Simulation summary

## TiCrAs2 [Pmma]
r²SCAN results
maximum local moment m_max: 3.08 Bohr magnetons
μ_0M: 0.52 T
magnitude of the spin polarisation P at the Fermi energy: 23 %
energy advantage of parallel spin alignment over the best alternative arrangement: 11 meV per magnetic atom

## Ca3Fe2Hf2SiO12 [I4_1/acd]
r2SCAN+U results
maximum local moment m_max: 3.78 Bohr magnetons
μ_0M: 0.00 T
energy advantage of parallel spin alignment over the best alternative arrangement: -14 meV per magnetic atom

## HoFeCoGe2 [I-4m2]
r²SCAN results
remark: 4f moments left out
maximum local moment m_max: 2.82 Bohr magnetons
μ_0M: 0.62 T
magnitude of the spin polarisation P at the Fermi energy: 28 %
energy advantage of parallel spin alignment over the best alternative arrangement: 16 meV per magnetic atom

## pentlandite nonacobalt octasulfide
r²SCAN results
remark: the magnetic order is undecided
maximum local moment m_max: 0.29 Bohr magnetons
μ_0M: 0.00 T
magnitude of the spin polarisation P at the Fermi energy: 0.00 %
energy advantage of parallel spin alignment over the best alternative arrangement: 0.0 meV per magnetic atom

## ZnNiMnO4 [Imma]
r2SCAN+U results
maximum local moment m_max: 2.64 Bohr magnetons
μ_0M: 0.16 T
energy advantage of parallel spin alignment over the best alternative arrangement: -34 meV per magnetic atom
measured: ZnNiMnO4 (spinel, Fd-3m): saturation moment per atom 0.124 μB

## Ta3MoS8 [Cm]
r2SCAN+rVV10 results
maximum local moment m_max: 0.32 Bohr magnetons
μ_0M: 0.00 T
magnitude of the spin polarisation P at the Fermi energy: 0.00 %
energy advantage of parallel spin alignment over the best alternative arrangement: -33 meV per magnetic atom

## NH4Cu4(PO3F)4Cl [P4/nmm]
r2SCAN+U+rVV10 results
maximum local moment m_max: 0.75 Bohr magnetons
μ_0M: 0.00 T
energy advantage of parallel spin alignment over the best alternative arrangement: -5 meV per magnetic atom

## Fe5Pt4 [I4/mmm]
r²SCAN results
maximum local moment m_max: 3.20 Bohr magnetons
μ_0M: 1.59 T
magnitude of the spin polarisation P at the Fermi energy: 55 %
energy advantage of parallel spin alignment over the best alternative arrangement: 96 meV per magnetic atom